HfMn2AsP (space group Pmmn), 2 + 2 superlattice | r2SCAN | mean distance from As to its 5 nearest neighbours: 2.296 Å